Calculated properties

r2SCAN predicts that Sn6Co4Mn in Cm has a magnitude of m_s(Mn) with SOC of 4.27 μB. r²SCAN+U predicts that PuAgCs2I6 in C2/m has a magnitude of m_s(Pu) with SOC of 4.75 μB. r²SCAN+rVV10 predicts that ReF5 (rhenium pentafluoride) in C2/c has a magnitude of m_s(Re) with SOC of 0.81 μB. r²SCAN+U+rVV10 gives Mn2(TeO3)Br2 in P21/m a magnitude of m_s(Mn) with SOC of 4.17 μB. r²SCAN+U predicts that Pa4CoO10 in I4/m has a magnitude of m_s(Co) with SOC of 2.68 μB, a magnitude of m_s(Pa) with SOC of 0.26 μB and a total spin moment (SOC included) of 1.51 μB per formula unit. r²SCAN+rVV10 predicts that VSnS3 in Pnma has a magnitude of m_s(V) with SOC of 1.36 μB and a total spin moment (SOC included) of 1.22 μB per formula unit. r²SCAN+U+rVV10 predicts that CoAgTlCl4 in I-4 has a magnitude of m_s(Co) with SOC of 2.60 μB and a total spin moment (SOC included) of 3.00 μB per formula unit. r²SCAN+rVV10 predicts that PuBeBa2S5 in Cmc21 has a magnitude of m_s(Pu) with SOC of 3.79 μB and a total spin moment (SOC included) of 3.86 μB per formula unit.